{"compound": "Al6P5As", "space_group": "P3m1", "method": "SevenNet-0 (machine-learned potential)", "remark": "without LO-TO splitting", "maximum zone-center phonon frequency (no LO-TO splitting) [cm-1]": 413}
{"compound": "rhombohedral Sn₄S₇Se", "space_group": "R3m", "method": "PET-OMAD-S+D3(BJ) (machine-learned potential)", "remark": "without LO-TO splitting", "maximum zone-center phonon frequency (no LO-TO splitting) [cm-1]": 320}